Simulation summary

formula & symmetry & functional & remark & result \\
\hline
Rb2Sc2Bi2S & I4/mmm & r2SCAN+rVV10 & - & shortest Sc–S bond length 2.48 Å; shortest Sc–Bi bond length 3.17 Å; shortest Rb–S bond length 3.34 Å \\
LaRuAl4Si2 & P4/mmm & DFT (r2SCAN) & - & reflectance (λ = 450 nm) 50 %; reflectance (λ = 550 nm) 53 %; reflectance (λ = 633 nm) 57 %; reflectance (λ = 650 nm) 56 % \\
Au4BiSb & F-43m & DFT (r2SCAN) & - & number of electrons in occupied 5d states per Au atom 9.7; band center ε_5d − E_F of occupied Au states -4.33 eV; number of electrons in occupied 6s states per Bi atom 2.0; band center ε_6s − E_F of occupied Bi states -10.98 eV; number of electrons in occupied 6p states per Bi atom 3.0; band center ε_6p − E_F of occupied Bi states -3.46 eV \\
NaLi2VBr6 & R3 & r2SCAN+U+rVV10 shifted to the HSE06 gap & - & n_∞ 1.91; high-frequency dielectric constant ε_∞ 3.66; refractive index n (λ = 589 nm) 2.00; optical birefringence (λ → ∞) 0.009; optical anisotropy Δn (589 nm) 0.022; absorption threshold for vertical transitions at α = 1 μm⁻¹ 2.64 eV \\
C12H10N4O2 & C2/c & r2SCAN+rVV10 & - & electron effective mass 5.00 mₑ \\
TaHTeSe & R3m & r2SCAN+rVV10 shifted to the HSE06 gap & - & n_∞ 3.32; high-frequency dielectric constant ε_∞ 11.0; refractive index n (λ = 589 nm) 3.76; optical birefringence (λ → ∞) 0.322; optical anisotropy Δn (589 nm) 0.488; absorption threshold for vertical transitions at α = 1 μm⁻¹ 2.44 eV \\
ScIr4Al3 & P4/mmm & DFT (r2SCAN) & - & B_0 229 GPa \\
PdGaAl & F-43m & DFT (r2SCAN) & metallic, and in good metals electrons carry most of the heat & Pugh ratio (K/G) 4.27; P-wave velocity V_P 4.88 km s⁻¹; shear-wave speed c_s 2.06 km s⁻¹; mean sound velocity v_m 2.33 km s⁻¹; Debye characteristic temperature 269 K; glass limit of κ_lat 0.75 W m-1 K-1 \\